LAK on r²SCAN geometries gives an O atom (bonded to 1 Ga and 2 Zn at 1.78 to 2.02 Å) in low-density a-InGaZnO₄ (ρ = 5.24 g/cm³) (pristine structure from quench run 8) (remark: such values missed their lab check; a learned potential made the glass) a NQCC C_Q for ¹⁷O of 3.64 MHz.
r²SCAN predicts that an O atom (bonded to 4 Zn; 3.55 Å from the defect) at an O vacancy holding two H (charge +2; as one H on metal and a hydroxyl; the missing O was bonded to 4 Zn; nearest metals Zn at 2.0 Å, Zn at 2.3 Å, Zn at 2.3 Å, Zn at 2.3 Å and Zn at 3.5 Å) in amorphous In-Ga-Zn-O (In:Ga:Zn = 1:1:4) (remark: such values missed their lab check; a learned potential made the glass) has a NQCC C_Q for ¹⁷O of 0.74 MHz and an asymmetry parameter of the nuclear quadrupole interaction of 0.32.